1. CsRbHfBr4I2 [Cm]: rSCAN E_mix (ref. Rb₂HfBr₄I₂ and Cs₂HfBr₄I₂, both C2/m) 2.643 meV per atom